Zr2B (R3m, #160), (11-20) slab, 9.5 Å film by DFT-LDA (remark: doubtful: the cells may differ in a second way, such as a distortion that only some of them made, so their differences needn't come from the stated change) -> WF 3.56 eV
Chevrel-phase NpMo6Se8 by GGA-PBEsol -> maximum spin magnetic moment on a single atom 3.497 Bohr magnetons
Pt2Ni3Al5 (P4/mmm, #123), (110) slab, 4.2 Å film by SevenNet-0 (machine-learned potential) -> surface formation energy 1.35 J/m2
Fe4Ir, (110) film, about 9 Å thick ({310} on the underlying cubic axes), with Mn for the outermost Fe by GGA-PBEsol -> WF 3.92 eV
TiNb4Mo5 (P4/mmm), (110) surface, 4.5 Å film by HSEsol -> WF 4.57 eV
Pd5Cu4 (I4/mmm, #139) by GGA-PBEsol -> mean density of states in a window of roughly ±0.2 eV centred on E_F 0.794 states/eV per atom
Nb2Ru (P-3m1) by HSE -> mean density of states in a window of roughly ±0.2 eV centred on E_F 0.318 states/eV per atom
SnGeTe2 (Fdd2, #43), (100) slab, 10.8 Å film by DFT-LDA -> E_vac − E_CBM 4.63 eV
CuInTe2 (I-42d) by r²SCAN -> enthalpy of formation -0.37 eV/atom; vs observed: formation enthalpy -107.1 kJ/mol
NaLa2NbO6 (R3, #146), substitutional lead on the lanthanum site (site 2 of 2), 1 in 6 by r²SCAN -> total spin moment m_s of the cell 1 Bohr magnetons, maximum spin magnetic moment on a single atom 0.154 Bohr magnetons
NiTeO4 (Imma), neutral O vacancy (next to 1 Ni and 2 Te), 24-atom cell by SCAN0 (remark: not the ground state) -> calculated largest eigenvalue gap in the neighborhood of the Fermi level 3.703 eV, calculated HOMO-LUMO gap 3.703 eV, total spin moment m_s of the cell 8 Bohr magnetons, maximum spin magnetic moment on a single atom 1.755 Bohr magnetons
Cs3CoH6 (Fm-3m, #225) by r²SCAN -> lattice constant a 8.930 Å